Computed values

- the reaction cyclo[CCHCHCHCHCHCHCH]* → CHCHCHCHCHCCHCH* on Al/Cu-terminated η2-CuAl(001) (axes b < c < a): RPBE//rev-vdW-DF2 barrier height from the adsorbed reactant to the transition state 1.29 eV
- beta-Si₃N₄, B_Si-Ti_Si associate, energetically preferred configuration in each charge state: hybrid DFT (HSE06) (remark: not checked against measurements) charge-state -1 relaxation volume, Fermi level pinned to the valence band edge -0.5 Å³, Ω_rel for q = -1 with EF at the conduction-band minimum -2.7 Å³, sensitivity of the defect formation energy to biaxial tensile strain in the (001) plane, charge state -1, electron chemical potential at the VBM 57 meV/%, minimum ∂E_form/∂ε over orientations, uniaxial tension along [100] with lateral relaxation, charge state -1, Fermi level at Ev -28 meV/%, maximum strain derivative of the defect formation energy over orientations, uniaxial tension along [100], charge state -1, Fermi level at the VBM 39 meV/%
- aqueous cleavage of the Si-C bond of SiF3-CH=CH2 (a cluster model of a low-k film, as made or after a plasma) by HF, explicit solvation by 3 further H2O, 1 mol dm⁻³ etchant, by an associative mechanism: ωB97M-V/C-PCM//B3LYP-D4 (remark: this method missed its lab check; the change with temperature is unreliable) log10(k_Eyring/s⁻¹) per bond at 80 °C with 1 mol/L etchant -5.5
- aqueous half-reaction [Cu(NH3)4(H2O)]³⁺ + H2O + e⁻ ⇌ [Cu(NH3)4(H2O)2]²⁺: PBE0-D3(BJ)/SMD//B3LYP-D4 with no outer waters and a literature proton hydration energy (remark: the same calculation in ωB97M-V/SMD missed its lab check; the method's mean absolute error on like measurements is 0.38 V) standard electrode potential relative to the standard hydrogen electrode (SHE) 2.28 V
- TiN/AlN/TiN stack in short circuit ((0001)-oriented wurtzite film, Ti-terminated (111) electrodes), 8 cation planes thick, rock-salt TiN strained to fit the film, abrupt single-domain model, with 2/3 N added for each outermost cation at its top interface: LDA on r²SCAN+rVV10 geometries (remark: not checked against measurements; an electrode reconstructed; such voltages were far off in lab checks, mostly with the wrong sign) built-in bias Vbi (TE minus BE electron barrier, D = 0) 0.67 V
- F⁻-induced Si-N bond rupture with NH₄⁺ present in the Si(CH₃)(OH)₂-NHSiH₃ cluster model of SiCN in aqueous media, associative route in 1 M pre-associated etchant with 3 extra explicit solvent waters: LC-ωPBE-D3(BJ)/SMD//B3LYP-D4 (remark: this method missed its lab check) relative free energy of the product complex (PC) at 25 °C, with the sum of the isolated reactants set to zero -2.6 kJ/mol
- amorphous Ga-Zn mixed oxide with a molar Ga-to-Zn ratio of 1:5, O atom (bonded to 1 Ga and 3 Zn; 2.74 Å from the defect) at an O vacancy holding two H (charge +2; as one H on metal and a hydroxyl; the missing O was bonded to 2 Ga and 1 Zn; nearest metals Ga at 1.7 Å, Zn at 2.0 Å, Ga at 2.9 Å, Zn at 3.0 Å and Ga at 3.3 Å): DFT (r2SCAN) (remark: such values missed their lab check; a learned potential made the glass) ¹⁷O quadrupole coupling C_Q (eQV_zz/h) 2.45 MHz, electric field gradient asymmetry parameter 0.11
- monoclinic Ga₂O₃, Hf_Ga-V_Ga associate, energetically preferred configuration in each charge state: hybrid DFT (HSE06) (remark: the supercell may bias an open shell's anisotropy; not checked against measurements) formation energy relative to the unstrained crystal at -1.5% hydrostatic volume strain, defect charge 0 69 meV, formation energy relative to the unstrained crystal at +1.5% hydrostatic volume strain, defect charge 0 -79 meV, strain-induced shift in formation energy under -2% in-plane biaxial strain on (001), charge state q = 0 34 meV, strain-induced shift in formation energy under +2% in-plane biaxial strain on (001), charge state q = 0 -27 meV, formation energy change ΔE_form of the defect in charge state 0 (uniaxial stress ∥ [100], -1% strain) 28 meV, formation energy change ΔE_form of the defect in charge state 0 (uniaxial stress ∥ [100], +1% strain) -19 meV
- (101)-oriented α-cristobalite SiO₂ with surface concentrations of 2.4 × 10¹⁴ OSi(CH3)3/cm² and 2.4 × 10¹⁴ OH/cm², O atom (in a molecule with no bond to the surface; bonded to C; accepting an H bond from O) of intact adsorbed CF3COOH, θ = 0.61 nm⁻²: r²SCAN+rVV10 (remark: one of several forms of this termination; at best metastable, as a reacted form is lower) length of the O–C bond 1.21 Å, H···A distance as acceptor A in O–H···A 1.80 Å, vertical distance above the highest heavy atom of the adsorbate-free surface -1.7 Å
- clean Cu₂O(111), reaction CuCl(py)2* + H* (on O) → Cu vacancy holding 1 H + CuCl(py)2(g) (py = pyridine) at a top Cu atom (originally bonded to 1 O), surface area of 1.24 nm² per cell: RPBE//r²SCAN+rVV10 (remark: not checked against measurements; another spin state is close in energy; crowded by its periodic images; its electronic state is in doubt) energy cost of releasing the etch product from the surface into the gas phase 0.63 eV
- θ-Al₂O₃, V_Al-Hᵢ associate, charge -1, spin 1/2, on the Al site with 4 O at a mean 1.77 Å, about Cs symmetry, nucleus: Al with 6 O at 1.87 to 1.97 Å, part of the defect, 3.56 Å from the atom with the most spin: r²SCAN on HSE06 geometries ²⁷Al CQ 5.95 MHz, Voronoi atomic spin population ρ 0.000 electrons
- amorphous 2:1:3 indium-gallium-zinc oxide, O atom (bonded to 2 In, 1 Ga and 1 Zn at 1.90 to 2.20 Å), defect-free, melt-quenched sample 5: r²SCAN with semicore states (remark: such values missed their lab check; a learned potential made the glass) ¹⁷O quadrupole coupling C_Q (eQV_zz/h) 2.76 MHz